r²SCAN gives a neutral Cr antisite on the Na site in disodium chromate in I-42m (28-atom simulation cell) a net spin magnetization integrated over the cell of 5 μ_B and a largest on-site spin moment of 2.695 μ_B.

r2SCAN+SOC gives the (110) surface of La2InGe in Amm2 (9.4 Å film) a density of states N(E) averaged over approximately EF ± 0.2 eV of 0.798 states/eV per atom.

BEEF-vdW gives a film with its surfaces parallel to the (010) planes of Bi5Sb7 (approximately 13 Å in thickness, {11-20}-oriented in the parent hexagonal frame, phosphorus in place of the outermost antimony) an EA of 4.53 eV.

BEEF-vdW gives the (010) surface of InGaN2 in Pmc21 (11.6 Å film) a valence band maximum below the vacuum level of 5.08 eV.

r2SCAN+rVV10 predicts that Al3Co4Ta in I4/mmm (remark: doubtful: it includes the strain energy of another functional's geometry) has an E_f of -0.50 eV/atom.

GW (G0W0@r2SCAN) gives SnMg3Se4 in I-42m a calculated maximum gap around the Fermi energy of 1.990 eV and a calculated HOMO-LUMO energy gap ΔEHL of 1.990 eV.

vdW-DF2 predicts that the (11-20) surface of SrCaZn2Sn2 in P3m1 (4.7 Å film) has a valence band maximum below the vacuum level of 2.69 eV.

GAM predicts that MgSc5Se6 in C2/m (remark: doubtful: it includes the strain energy of another functional's geometry) has an E_f of -0.91 eV/atom.